Calculated properties

compound; symmetry; theory; compression modulus [GPa]
Y2NiPd3Ge4; P-4m2; DFT (r2SCAN); 125